DFT results

## YSBr (Pmmn)
rVV10 results
formation enthalpy: -2.26 eV atom⁻¹

## Sr$_6$Te$_2$S$_3$Se (C2)
r²SCAN results
remark: without LO-TO splitting
highest-frequency Γ mode without LO–TO splitting: 226 1/cm

## silver aluminum ditelluride (P4$_2$/m)
GGA-PBEsol results
elastic stiffness c13: 2.68 GPa
elastic stiffness c33: 25.86 GPa
elastic stiffness c44: 0.48 GPa
Poisson's ratio (Voigt–Reuss–Hill average): 0.353

## TiSnS$_2$Te$_2$ (C2)
PET-OMat-S (machine-learned potential) results
bulk modulus B: 5 GPa

## La$_2$Cu$_2$Al$_5$Ga (Amm2)
r²SCAN results
formation enthalpy: -0.56 eV atom⁻¹

## GeN (Pnnm)
HSE06 results
calculated electronic band gap: 2.00 eV

## zinc blende beryllium monosulfide
GGA-PBEsol results
direction-averaged lattice contribution to the thermal conductivity at 300 K: 180.6 W/mK
average lattice thermal conductivity of the isotopically pure crystal at 300 K: 199.6 W/mK

## In2Al3PAs4 (I-4m2), +2.4% shear strain between [001] and [100]
GGA-PBEsol results
E$_{strained}$ − E$_{unstrained}$: 1.934 meV per atom
shear stress: 1.065 GPa

## MoPt2Au2 (P-3m1)
SevenNet-l3i5 (machine-learned potential) results
lowest optical-branch frequency at the BZ center (negative for an imaginary mode): 13.11 1/cm

## pyrochlore scandium pyrosilicate, at 8 GPa
r²SCAN results
calculated minimum direct energy gap: 4.471 eV

## Zn$_4$Si (Im-3m)
AM05 results
formation enthalpy: 0.43 eV atom⁻¹

## Cu$_3$BiS$_2$Te$_2$ (Cmm2)
r2SCAN+SOC results
calculated electronic band gap: 0.00 eV

## Ga$_2$BN$_2$Sb (Cm)
HSE06 results
atomic volume: 15.5 Å³/atom

## Sc$_6$InYN$_8$ (R3m)
RS-DDH results
calculated electronic band gap: 1.00 eV

## Ti$_2$GeSi$_3$ (P4/nmm)
AM05 results
remark: doubtful: it includes the strain energy of another functional's geometry
formation enthalpy: -0.46 eV atom⁻¹

## SnGe (P-3m1), at 1 GPa
vdW-DF3-opt1 results
lowest optical-branch frequency at the BZ center (negative for an imaginary mode): 31.96 1/cm

## Ba$_2$MnO$_3$ (Immm)
PET-OMat-S (machine-learned potential) results
Hill shear modulus: 34.95 GPa
E$_{VRH}$: 86.75 GPa
Poisson's ratio (Voigt–Reuss–Hill average): 0.241
longitudinal acoustic velocity (polycrystalline average): 4.211 km s⁻¹
polycrystalline shear wave velocity: 2.460 km s⁻¹
elastic-constant Debye temperature T$_D$: 309.4 K

## La2Sc2InN5 (R3m)
GGA-PBEsol results
lowest optical-branch frequency at the BZ center (negative for an imaginary mode): -97.10 1/cm

## Co$_3$Cd$_2$B$_2$ (Cmmm)
r²SCAN results
lowest optical-branch frequency at the BZ center (negative for an imaginary mode): 77.00 1/cm

## IrRhCu$_2$ (P4mm)
r²SCAN results
ρ: 13.65 g/cc
average nearest-neighbor distance ⟨d$_{NN}$⟩: 2.560 Å
a: 2.700 Å
c lattice constant: 7.044 Å
mean distance between the rhodium site and the 12 closest atoms: 2.654 Å

## magnesium monosulfide (P4$_2$/mnm)
GGA-PBEsol results
calculated minimum direct energy gap: 3.284 eV

## beryllium silver tin sulfide (BeAg₂SnS₄) (I-42m, no. 121)
GGA-PBEsol results
atomic volume: 20.5 Å³/atom

## rhombohedral lanthanum gallium oxide (R-3c), +3.6% biaxial strain in the (0001) plane
HSE12s results
calculated minimum direct energy gap: 5.051 eV
experiment: unstrained LaGaO3 (orthorhombic perovskite, Pnma): band gap = 4.4 eV

## barium silicide (P4$_3$32)
LDA results
lowest optical-branch frequency at the BZ center (negative for an imaginary mode): 55.65 1/cm